Compound; Symmetry; Functional; Result
Mo₃RhB₃; Cmcm, #63; r²SCAN; "electron occupation of the 4d subshell per molybdenum atom 5.1; barycentre of the filled part of the Mo 4d band referenced to the Fermi energy -3.37 eV; electron occupation of the 4d subshell per rhodium atom 8.1; barycentre of the filled part of the Rh 4d band referenced to the Fermi energy -3.80 eV; electron occupation of the 2p subshell per boron atom 2.5; barycentre of the filled part of the B 2p band referenced to the Fermi energy -4.96 eV"
Sr₂Rh₃O₈; C2/m, #12; HSE06; "largest sphere-integrated Rh moment magnitude 0.53 μB; largest sphere-integrated O moment magnitude 0.19 μB"
NaCr₂ThO₈; I4̄m2, #119; HSE06; "calculated smallest direct gap 2.20 eV; calculated energy gap including spin-orbit interaction 2.13 eV"
Sr₃SbP; Pnma, #62; r2SCAN+rVV10; electron effective mass m* 0.27 m0
C₁₆H₁₂N₂O₄PbS; P1̄, #2; r2SCAN+rVV10; "Pb-site Vzz -19.8 ×10²¹ V/m²; electric field gradient asymmetry η at the lead nucleus 0.68; S-site Vzz -27.4 ×10²¹ V/m²; electric field gradient asymmetry η at the sulfur nucleus 0.58; absolute value of the nuclear quadrupole coupling constant of sulfur 46.0 MHz; position of the highest-frequency peak in the sulfur NQR spectrum 24.3 MHz"
CoSn₂; C2/m, #12; r²SCAN; "electron occupation of the 3d subshell per cobalt atom 8.1; barycentre of the filled part of the Co 3d band referenced to the Fermi energy -1.49 eV; electron occupation of the 5s subshell per tin atom 1.5; barycentre of the filled part of the Sn 5s band referenced to the Fermi energy -7.18 eV; electron occupation of the 5p subshell per tin atom 2.5; barycentre of the filled part of the Sn 5p band referenced to the Fermi energy -3.37 eV"
C₂₆H₂₂MnN₁₂; P1̄, #2; r2SCAN+rVV10; "second-order elastic constant C45 0.1 GPa; second-order elastic constant C46 -1.0 GPa; second-order elastic constant C56 -3.0 GPa"
Tl₂LaMnBr₈; P1̄, #2; r2SCAN+U+rVV10 shifted to the HSE06 gap; "long-wavelength index of refraction 2.36; electronic contribution to the dielectric constant 5.59; index of refraction at 589 nm 1.97; double refraction at long wavelengths 0.469; Δn(589 nm) 0.131; photon energy at which the direct absorption coefficient reaches 1 μm⁻¹ 0.99 eV"